isolated slab of 5 cation layers cleaved from bulk brookite TiO2 parallel to (010), hkl relative to a 9.2 Å × 5.4 Å × 5.1 Å cell, unpassivated
functional: one-shot HSE06 on r²SCAN+rVV10 orbitals and geometries
remark: not checked against measurements; these methods wrongly put other TiO2 phases below rutile
energy relative to the bulk rutile (P42/mnm) phase: 222.9 meV per cation
energy of the crystal that it was cut from relative to the bulk rutile (P42/mnm) phase: -42.7 meV per cation